Crystal, Symmetry, measured, Theory, Remark, Result
SrMgZnCuSi2, "C2/m, No. 12", -, GGA-PBEsol, -, density ρ 4.430 g/cm^3; mean distance to the closest neighbouring atom 2.576 Å; a-axis lattice constant 16.47 Å; unit-cell edge length b 4.163 Å; length of lattice vector c 7.213 Å; angle between the a and c axes of the conventional cell 115.8 deg
Be4Sn4P4BiSb3, P1, -, HSE, -, density ρ 5.304 g/cm^3; mean distance to the closest neighbouring atom 2.347 Å; a-axis lattice constant 7.014 Å; unit-cell edge length b 7.021 Å; length of lattice vector c 8.139 Å; avg. distance from Bi to its 2 NNs 2.528 Å
ZrNi2Te3, "P21/m, No. 11", -, r2SCAN+D3(BJ), -, density ρ 6.955 g/cm^3; mean distance to the closest neighbouring atom 2.561 Å; a-axis lattice constant 7.308 Å; unit-cell edge length b 3.891 Å; length of lattice vector c 10.22 Å; angle between the a and c axes of the conventional cell 103.7 deg
Bf-TiB, -, TiB (Pnma): density = 4.57 g/cm³, r²SCAN, -, density ρ 4.590 g/cm^3; mean distance to the closest neighbouring atom 2.087 Å; avg. distance from Ti to its 7 NNs 2.385 Å
Co2Cu4AgAl, Pmm2, -, r²SCAN, -, density ρ 8.412 g/cm^3; mean distance to the closest neighbouring atom 2.540 Å; a-axis lattice constant 2.674 Å; unit-cell edge length b 3.510 Å; length of lattice vector c 10.66 Å; avg. distance from Cu to its 12 NNs 2.594 Å
Ca2CdPAs, "Cmc21, No. 36", -, r²SCAN, -, density ρ 4.001 g/cm^3; mean distance to the closest neighbouring atom 2.741 Å; a-axis lattice constant 4.243 Å; unit-cell edge length b 16.10 Å; length of lattice vector c 7.252 Å; avg. distance from Cd to its 4 NNs 2.684 Å
CdAl4SbAs3Se, "Pm, No. 6", -, GGA-PBEsol, -, density ρ 4.284 g/cm^3; mean distance to the closest neighbouring atom 2.483 Å; a-axis lattice constant 7.139 Å; unit-cell edge length b 4.136 Å; length of lattice vector c 17.12 Å; angle between the a and c axes of the conventional cell 97.87 deg
H6Cd2SeSBr6, "P1, No. 1", -, rev-vdW-DF2, -, density ρ 3.656 g/cm^3; mean distance to the closest neighbouring atom 1.954 Å; a-axis lattice constant 7.680 Å; unit-cell edge length b 7.823 Å; length of lattice vector c 7.948 Å; avg. distance from S to its 3 NNs 1.410 Å
HfNiPdSn, "F-43m, No. 216", -, r²SCAN, -, density ρ 11.65 g/cm^3; mean distance to the closest neighbouring atom 2.776 Å; avg. distance from Pd to its 8 NNs 2.776 Å; avg. distance from Ni to its 8 NNs 2.776 Å
CoIrPt4Al8, C2/m, -, r²SCAN, -, density ρ 9.951 g/cm^3; mean distance to the closest neighbouring atom 2.523 Å; a-axis lattice constant 13.86 Å; unit-cell edge length b 4.198 Å; length of lattice vector c 7.266 Å; angle between the a and c axes of the conventional cell 100.0 deg
MnZn11Ga, "Cm, No. 8", -, r²SCAN, -, density ρ 7.025 g/cm^3; mean distance to the closest neighbouring atom 2.541 Å; a-axis lattice constant 9.735 Å; unit-cell edge length b 8.389 Å; length of lattice vector c 6.880 Å; angle between the a and c axes of the conventional cell 134.8 deg
TiVO3, "R3c, No. 161", -, r²SCAN, not the ground state, density ρ 4.692 g/cm^3; mean distance to the closest neighbouring atom 1.944 Å; a-axis lattice constant 5.046 Å; length of lattice vector c 14.14 Å; avg. distance from V to its 6 NNs 2.070 Å; avg. distance from Ti to its 6 NNs 2.022 Å